In-Ga-O in the amorphous phase (In:Ga at. ratio 1:1), nearest metal to an H on metal at an O vacancy holding one H (charge -1; with two electrons trapped on metals); HSE06 on r2SCAN geometries (remark: such values missed their lab check; a learned potential made the glass; some sites may ionize in a larger cell; most sites are probably less stable than at charge +1); size of the quadrupole coupling C_Q of ⁷¹Ga (mean over 7 sites where that is Ga): 15.4 MHz; size of the quadrupole coupling C_Q of ⁷¹Ga (lowest of 7 sites where that is Ga): 8.9 MHz; size of the quadrupole coupling C_Q of ⁷¹Ga (highest of 7 sites where that is Ga): 24.4 MHz; scatter (1σ) of the size of the quadrupole coupling C_Q of ⁷¹Ga (over 7 sites where that is Ga): 5.8 MHz
the gas-phase protolysis GeH4 + HI → GeH3I + H2; ωB97M-V//ωB97X-D3(BJ); Eckart tunneling factor at the highest transition state (100 °C): 1.8; Eckart tunneling factor at the highest transition state (200 °C): 1.4; Eckart tunneling factor at the highest transition state (300 °C): 1.3; Eckart tunneling factor at the highest transition state (400 °C): 1.2
Si(100)-(2×1), with one Cl on each dimer atom, one impact of a neutral 50 eV Ar atom, incident at 75° from the normal, on a line that passes 0.97 Å from Cl 1.9 Å above the top and 0.70 Å from Cl 1.9 Å above the top, slab at 0 K; r2SCAN molecular dynamics (remark: one trajectory, not a mean); kinetic energy of the atoms that stay (at the run's end, after 180 fs): 1.91 eV; gain in potential energy (at the run's end, after 180 fs): 3.63 eV; energy carried off by the damping that stands for the surrounding solid (at the run's end, after 180 fs): 0.28 eV
gaseous AsI2⁺, singlet, cation of: arsenic diiodide; ωB97X-D3(BJ); Hirshfeld charge on the As atom: 0.46 e; Hirshfeld charge on each I atom: 0.27 e
H-terminated 4H-SiC(0001), reaction H* + H* → H2(g) (recombinative desorption) at two neighbouring top atoms (Si-H and Si-H), 0.98 nm² cell; r2SCAN+rVV10; H-H distance at the transition state (a bond that the reaction forms): 0.76 Å; Si-H distance at the transition state (a bond that the reaction breaks, shorter of two): 2.74 Å; Si-H distance at the transition state (a bond that the reaction breaks, longer of two): 2.76 Å; lower bound on the transition state's imaginary frequency: 190 cm-1
In-Zn-O in the amorphous phase (In:Zn at. ratio 1:3), In atom (bonded to 6 O; 3.91 Å from the defect) at an O vacancy (charge +2; the missing O was bonded to 1 In and 4 Zn; nearest metals Zn at 2.0 Å, Zn at 2.0 Å, In at 2.3 Å, Zn at 2.8 Å and Zn at 2.9 Å); LAK on r2SCAN geometries (remark: such values missed their lab check, which had only other elements; a learned potential made the glass); quadrupole coupling C_Q of ¹¹⁵In: -88 MHz
baddeleyite-type HfO₂, Al_Hf–V_O pair, in its lowest form at each charge; HSE06 (remark: not checked against measurements); change in formation energy at a hydrostatic volume change of -1.5% (charge -1, Fermi level at the valence band top): -92 meV; change in formation energy at a hydrostatic volume change of +1.5% (charge -1, Fermi level at the valence band top): 100 meV; change in formation energy at -2% biaxial strain in the (001) plane (charge -1, Fermi level at the valence band top): -298 meV; change in formation energy at +2% biaxial strain in the (001) plane (charge -1, Fermi level at the valence band top): 184 meV; change in formation energy at -1% strain under uniaxial stress along [100] (charge -1, Fermi level at the valence band top): 12 meV; change in formation energy at +1% strain under uniaxial stress along [100] (charge -1, Fermi level at the valence band top): -11 meV
complex of added H and an O dangling bond (two Al nearest neighbors) in the vicinity of the a-Al₂O₃/single-layer MoS₂ interface, 2.1 Å into the amorphous Al2O3 from interface 2; r2SCAN+rVV10 (remark: one site in one model; this method missed its lab check); O-H bond length (charge state 0): 0.975 Å; harmonic O-H stretch wavenumber (charge state 0): 3498 cm-1; anharmonic O-H stretch wavenumber (charge state 0): 3227 cm-1; harmonic O-D stretch wavenumber (charge state 0): 2547 cm-1; anharmonic O-D stretch wavenumber (charge state 0): 2404 cm-1
WO₂Cl₂ + Si₂H₆ → WO(SiH₃O)(SiH₃)Cl₂ (addition, gas phase); PBE0-D3(BJ)//ωB97X-D3(BJ) (remark: not checked against measurements); activation enthalpy at 298 K (from separated reactants, singlet path): 103.7 kJ/mol
the reaction CH3* → CH2* + H* on Mo(321); rev-vdW-DF2; C-H distance in the transition state (breaking bond): 1.53 Å; magnitude of the transition state's imaginary frequency (rigid slab): 971 cm-1; net Bader charge on the adsorbate in the transition state: -0.81 e; zero-point correction to the forward barrier: -0.15 eV
PH3 adsorbed on bare rutile SnO2(110), coverage 0.78 per nm², intact; rev-vdW-DF2//r2SCAN+rVV10 (remark: not checked against measurements; electrons probably enter the slab's conduction band, so it's sensitive to the cell and method; a lower structure may have been missed; depends on the slab's thickness); adsorption energy (negative if bound): -1.46 eV
beta-Si₃N₄, As_Si defect, charge -2, spin 1/2, about C1 symmetry; DD-PBE0 on HSE06 geometries (remark: this charge is never the stable one); net spin on all the As atoms: 0.57 electrons; net spin on all the N atoms: 0.34 electrons; net spin on all the Si atoms: 0.09 electrons
amorphous Si₃₆N₂₂C₂₈H₅₄ (SiCN:H, [H] = 39 at.%), reaction Si-N + CH3OH → Si-OCH3 + H-N of one molecule with one Si-N bond, at one 1.76 Å bond picked as typical, with the attacked Si bonded to 4 N, and the leaving N to 1 H and 2 Si at angles of 112° and 113° to the bond; rev-vdW-DF2 on r2SCAN+rVV10 geometries (remark: barely checked against measurements; the glass is a bond-switching model; probably about 0.2 eV too low, to judge by coupled cluster on molecules; the highest of 2 saddles); transition-state energy (relative to the free gas and the empty glass): 2.30 eV; activation barrier (from the molecule's lowest state beside the bond): 2.92 eV
gaseous AlMeCl2⁺, doublet, cation of: dichloro(methyl)aluminium; ωB97X-D3(BJ); Al-C distance: 2.248 Å; Al-Cl distance (center to ligand): 2.019 Å; smallest C-Al-Cl angle: 106 degrees; largest C-Al-Cl angle: 107 degrees; Cl-Al-Cl angle: 147 degrees
La-doped m-ZrO₂ (P21/c, 12.5% cation substitution, 3.12% of O sites vacant for charge compensation, dopants filling successive cation planes normal to the polar-phase c axis), stress-free, Zr28La4O62 cell; PBEsol; mean static permittivity (at fixed strain): 23.4; lowest principal static permittivity (at fixed strain): 19.9; middle principal static permittivity (at fixed strain): 24.1; highest principal static permittivity (at fixed strain): 26.1
clean W(110), C atom (in C6H13S; bonded to 2 H, C and S) of reacted HexSH (split into C6H13S (on W) and H (on W)), coverage 0.88 per nm²; PBEsol ΔSCF on r2SCAN+rVV10 geometries (remark: its lab check passed, but had no case like this; other products may be lower); core-level C 1s binding energy (from the Fermi level, calibrated to one measured line): 284.92 eV
Y–Ti co-doped polar o-phase Hf₀.₅Zr₀.₅O₂ (Pca2_1) with Y on 12.5% and Ti on 6.25% of cation sites, compensated by vacancies on 3.12% of O sites, stress-free, one quasi-random Hf13Zr13Y4Ti2O62 cell, single domain, axis 1 the long one and 3 along the polarization as counted from fluorite; r2SCAN (remark: not checked against measurements); elastic constant C11: 343 GPa; elastic constant C22: 388 GPa; elastic constant C33: 390 GPa; elastic constant C23: 128 GPa; elastic constant C13: 105 GPa; elastic constant C12: 136 GPa
the gas-phase dissociative ionization e⁻ + PS → P + S⁺ + 2 e⁻; PBE0-D3(BJ)//ωB97X-D3(BJ) (remark: not checked against measurements); thermochemical threshold energy at 0 K: 14.89 eV
r-TiO₂ (rutile phase), (111) film at -3% biaxial strain, space group Cm, the ideal rutile cell's axes a ≤ b; PBEsol (remark: the same calculation in r2SCAN+rVV10 missed its lab check; functionals disagree on how polar it is; the cell is polar, so this may be a frozen ferroelectric's response; r2SCAN+rVV10 missed a lab check of how strain shifts anatase's soft mode; undoped rutile TiO2 comes out much too soft); soft-mode frequency along a: 149 cm-1; soft-mode frequency along b: 149 cm-1; soft-mode frequency along c: 181 cm-1; soft-mode share of the ionic permittivity along a: 0.57; soft-mode share of the ionic permittivity along b: 0.57; soft-mode share of the ionic permittivity along c: 0.92
a-SiO₂ (4.1 OH/nm²), C atom (in C2H5; bonded to 3 H and C) of reacted AlEt3 (split into C4H10Al (on O) and C2H5 (on Si)), coverage 0.69 per nm²; r2SCAN on r2SCAN+rVV10 geometries (remark: one small patch, and a learned potential made the glass; the surface is metastable, as it has a lower form; other products may be lower); Bader charge of C (ground state): 0.07 e; Bader charge of C (with the core hole, counting its charge): -1.11 e; adsorbate's gain of Bader electrons with the core hole (which overstates the charge transfer): 0.15
SiH₄* + Cl* → SiH₃* + HCl* on NiSi(111) (Ni/Si termination); RPBE//rev-vdW-DF2 (remark: DFT didn't follow the whole path); activation barrier from the separately adsorbed reactants: 1.43 eV
monolayer SnTe in the SnS structure, relaxed from a polar start; PBEsol (remark: not checked against measurements; it has no polar well); valence band maximum relative to the vacuum above: -3.985 eV; conduction band minimum relative to the vacuum above: -3.439 eV
gas-phase reaction Al(hfac)Cl2 → AlCl2 + hfac, hfac: hexafluoroacetylacetonate; a collision-limit estimate on ωB97M(2)//PBE0-D3(BJ) with Lindemann falloff (remark: not checked against measurements); log10 of an upper bound on the rate constant in s⁻¹ (300 °C, in 100 Pa of N2): -30.9
Si⁺ + S⁻ ion-pair channel in gas-phase electron–SiS collisions; PBE0-D3(BJ)//ωB97X-D3(BJ) (remark: not checked against measurements); thermochemical threshold energy at 0 K: 12.28 eV
Ru atom dissolved interstitially in amorphous Ta₃N₅, charge +2, mean over cells; HSE06 on r2SCAN geometries (remark: not checked against measurements; a learned potential made the glass; an electronic state is unsure); barrier to migrate 10 Å from its lowest site: 3.26 eV
amorphous InGaZnO₄ (a-InGaZnO₄), O atom (bonded to 2 In and 2 Zn; 3.55 Å from the defect) at an O vacancy holding two H (charge +2; as one H on metal and a hydroxyl; the missing O was bonded to 3 In and 1 Zn; nearest metals In at 2.0 Å, In at 2.3 Å, In at 2.4 Å, Zn at 2.4 Å and Zn at 3.0 Å); r2SCAN (remark: not checked against measurements; a learned potential made the glass; without the cell's charged background, about 0.2 eV higher per unit of positive charge; with the core hole its sign may differ); initial-state O 1s binding-energy shift (relative to its element's mean in the defect-free film): -0.46 eV; initial-state O 1s binding-energy shift (relative to the same atom without the defect): 0.07 eV
H-terminated Ge(110) (apart from the reaction site), band of the Ge-Si stretch of SiH3 bonded to Ge (one mode per cell) at the reacting site before the step SiH3* → SiH* + H2(g) (at two bonded surface atoms (Ge-SiH3 and Ge-H)), 1.4 nm² cell; rev-vdW-DF2; mean length of the stretching bonds: 2.410 Å
NiSb2 in Pnnm, r2SCAN structure, axes c < a < b; LAK + Boltzmann transport with a constant mean free path (remark: not checked against measurements); transverse orbital magnetoresistance Δρ/ρ (averaged over three axes, with field times mean free path at 100 T nm): 1.3 %; transverse orbital magnetoresistance Δρ/ρ (averaged over three axes, with field times mean free path at 1000 T nm): 41 %; longitudinal orbital magnetoresistance Δρ/ρ (averaged over three axes, with field times mean free path at 100 T nm): 0.60 %; longitudinal orbital magnetoresistance Δρ/ρ (averaged over three axes, with field times mean free path at 1000 T nm): 13 %
methyl-terminated OSG (SiCOH) with Me/Si = 1.0 (Si₂₂C₂₂O₃₃H₆₆ cell), reaction Si-CH3 + HF → Si-F + CH4 of one molecule with one Si-CH3 bond, at one 1.84 Å bond picked as typical, with the attacked Si bonded to 3 O and 1 C, and the leaving C to 3 H and 1 Si at angles of 110°, 111° and 113° to the bond; rev-vdW-DF2 on r2SCAN+rVV10 geometries (remark: the same calculation in r2SCAN+rVV10 missed its lab check on reaction energies; the glass is a bond-switching model); reaction energy (from the free gas and the empty glass, with the by-product removed to the gas, negative if favourable): -1.44 eV
the gas-phase addition MoOCl3 + SiH4 → Mo(SiH3)(OH)Cl3; transition-state theory with Eckart tunneling on PBE0-D3(BJ)//ωB97X-D3(BJ) (remark: not checked against measurements; may be far slower at low pressure); log10 of the rate constant in cm³ molecule⁻¹ s⁻¹ (100 °C, high-pressure limit): -32.2; log10 of the rate constant in cm³ molecule⁻¹ s⁻¹ (200 °C, high-pressure limit): -28.5; log10 of the rate constant in cm³ molecule⁻¹ s⁻¹ (300 °C, high-pressure limit): -25.9; log10 of the rate constant in cm³ molecule⁻¹ s⁻¹ (400 °C, high-pressure limit): -24.1
a 4-atom Ag cluster on bare AlN(10-10), lowest form found, unreacted with the surface; rev-vdW-DF2 (remark: the same calculation in r2SCAN+rVV10 missed its lab check); binding energy per atom against isolated adatoms (positive if bound): 0.69 eV; energy to detach one atom as an isolated adatom: 1.06 eV; energy per atom relative to the bulk metal: 0.63 eV; binding energy per atom against free atoms (positive if bound): 2.13 eV; energy to split into adsorbed clusters of 2 and 2 atoms: 0.32 eV
electron-induced dipolar dissociation of gaseous LaBr₂ into Br⁻ and LaBr⁺; CCSD(T)//ωB97X-D3(BJ) (remark: not checked against measurements); thermochemical threshold energy at 0 K: 6.96 eV